Task: estimate the DFT-HSE06 result for Dy14In2O23(O2) (P1) (remark: 4f levels left out).
Answer: theoretical band gap 4.77 eV

Task: estimate the DFT-HSE06 result for In$_{3}$Sc$_{5}$Mg$_{4}$S$_{16}$ (P1).
Answer: theoretical band gap 1.86 eV

Q: What does r²SCAN+rVV10 give for Ru$_{3}$MgSi$_{4}$ (P-1)?
A: The theoretical band gap is 0.06 eV.

Q: What does DFT-HSE06 give for In2Al4AsP5 (Cm)?
A: The theoretical band gap is 2.39 eV.